* PbNiIn2O6 [R3]: r2SCAN+U ab-plane hole mass 5.2 m0
* rhombohedral Al1 La1 Ni1 Zn1 [R3m]: DFT (r2SCAN) optical reflectivity R at 450 nm 48 %, optical reflectivity R at 550 nm 50 %, optical reflectivity R at 633 nm 58 %, optical reflectivity R at 650 nm 58 %
* tetragonal O8 Ti1 Zr3 [I-42m]: GW (G₀W₀@r2SCAN) theoretical minimum direct energy gap 5.57 eV, quasiparticle weight at the valence band maximum 0.76, quasiparticle renormalization factor Z at the CBM 0.75, theoretical Eg (with SOC) 5.52 eV, theoretical direct band gap with SOC 5.57 eV
* monoclinic F6 Rb5 Tl1 [C2/m]: DFT (r2SCAN) enthalpy of formation -2.70 eV atom⁻¹
* orthorhombic Ni1 Pt1 Si4 Y2 [Amm2]: DFT (r2SCAN) occupation n_3p per Si atom 2.9, band center ε_3p − EF of occupied Si states -3.97 eV
* monoclinic C6H16Cl2N2O3 [P2_1]: r2SCAN+rVV10 ⟨V_Bader⟩(C) 6.8 Å^3, ⟨V_Bader⟩(H) 4.1 Å^3, ⟨V_Bader⟩(O) 15.5 Å^3, ⟨V_Bader⟩(N) 11.6 Å^3, ⟨V_Bader⟩(Cl) 33.9 Å^3
* hexagonal In3 Pd2 Pt1 Y3 [P-62m]: DFT (r2SCAN) PDOS(EF) of yttrium 4d orbitals per eV per atom of Y 1.21, PDOS(EF) of palladium 4d orbitals per eV per atom of Pd 0.19, PDOS(EF) of platinum 5d orbitals per eV per atom of Pt 0.34, PDOS(EF) of indium 5s orbitals per eV per atom of In 0.024, PDOS(EF) of indium 5p orbitals per eV per atom of In 0.95
* Ag2As3 [C2/m]: DFT (r2SCAN) energy above hull (E_hull) 56 meV per atom, atomisation energy per atom 2.81 eV atom⁻¹, density 6.36 g/cm³